Computed values

Task: estimate the HISS+SOC result for RbKAgRhH6 in P3m1.
Answer: computed band gap 3.67 eV

Q: What does SevenNet-l3i5 (machine-learned potential) give for rhombohedral HgSnCl₆ in R-3, rhombohedral (remark: without LO-TO splitting)?
A: The highest Γ-point phonon frequency is 292 1/cm.

Q: What does hybrid DFT (HSE06) give for MgY4Zn2Al in R-3m?
A: The density of states within about 0.2 eV of the Fermi energy is 0.643 states/eV per atom.

Task: estimate the hybrid DFT (HSE06) result for monoclinic CaRu₂S₅O in Cm, monoclinic (remark: doubtful: the cell and its end members may not have kept one structure).
Answer: mixing energy relative to CaRu₂O₆ and CaRu₂S₆ in the P-31m structure 55.2 meV atom⁻¹

Task: estimate the SevenNet-l3i5 (machine-learned potential) result for tetragonal AgNi₇ in P4/mmm, tetragonal.
Answer: lowest zone-centre optic mode frequency (negative when imaginary) 65.78 1/cm

Task: estimate the r2SCAN+rVV10 result for Sc2MnAgC in P4/mmm (+0.5% uniaxial strain along [001]).
Answer: net magnetization 0.00 Bohr magnetons per atom

Task: estimate the HSE06+BSE result for wurtzite aluminum nitride.
Answer: n at 589 nm including e–h interaction 2.226
Measurements on AlN (P63mc) find a refractive index of 2.15 (at 413.3 nm).

Task: estimate the PET-OMAD-S (machine-learned potential) result for trigonal Rb₂TeO₃ (rubidium tellurite) in P321, trigonal (+1.5% equibiaxial strain in (0001), other strain components zero).
Answer: energy difference ΔE with respect to the unstrained lattice 1.835 meV atom⁻¹ and mean biaxial stress (tension positive) 0.827 GPa

Q: What does rMS-RPBEl give for NaPbSeI in R3m?
A: The ΔHf is -0.84 eV atom⁻¹.

Task: estimate the B1WC result for rhombohedral ordered ZnSe₀.₈Te₀.₂ in R3m, rhombohedral.
Answer: computed Eg^dir 1.304 eV

Q: What does DFT (r2SCAN) give for trigonal ordered MgS₀.₂₅Te₀.₇₅ in P3m1, trigonal?
A: The mass per unit volume is 3.453 g/cm3, the mean NN distance is 2.658 angstrom, the unit-cell edge length a is 4.439 angstrom, the unit-cell edge length c is 14.44 angstrom and the mean Mg-site bond distance (CN = 4) is 2.719 angstrom.

Task: estimate the CAM-B3LYP result for tetragonal Na₂LiAsSe₄ in I-4, tetragonal.
Answer: computed Eg^dir 4.741 eV

Q: What does r2SCAN+rVV10+SOC give for rhombohedral Ga₂AlB₂Sb₅ in R3m, rhombohedral?
A: The V/N is 24.3 Å³/atom.

Task: estimate the MACE-MPA-0 (machine-learned potential) result for tetragonal MgLaNO in P4/mmm, tetragonal.
Answer: Hill-averaged shear modulus GH 58.62 GPa, E_Hill 147.1 GPa, single-crystal elastic constant C11 181.9 GPa, single-crystal elastic constant C12 56.41 GPa, single-crystal elastic constant C13 57.13 GPa and single-crystal elastic constant C33 193.9 GPa

Task: estimate the r2SCAN+D4 result for RbBa2TlI6 in R3.
Answer: conduction-band effective mass 1.30 m0

Task: estimate the DFT (r2SCAN) result for monoclinic Sr₂CN₂Cl₂ in C2/m, monoclinic.
Answer: ΔHf -1.85 eV atom⁻¹